[r2SCAN+rVV10//PBE0-D3(BJ)] gas-phase reaction SiH3N(C(CH3)(NCH(CH3)2))(CH(CH3)2) → SiH3N(C(CH3)(NCH(CH3)2))(CHCH3) + CH3 (remark: not checked against measurements): enthalpy change for the reaction at 298 K = 276.0 kJ/mol
[r2SCAN-D4//PBE0-D3(BJ)] gas-phase reaction ZnH(CF3) → Zn + CHF3 (remark: not checked against measurements): ΔH(298 K) of reaction = -25.4 kJ/mol
[CCSD(T)//PBE0-D3(BJ)] gas-phase reaction Rh(Me-amd)(C2H4)2 + NH3 → Rh(NH2)(C2H4)2 + HMe-amd, Me-amd: N,N'-dimethylacetamidinato (remark: not checked against measurements): ΔH(298 K) of reaction = 138.9 kJ/mol
[CCSD(T)//PBE0-D3(BJ)] gas-phase reaction CF3CHO → CF3 + HCO (remark: not checked against measurements): enthalpy change for the reaction at 298 K = 345.3 kJ/mol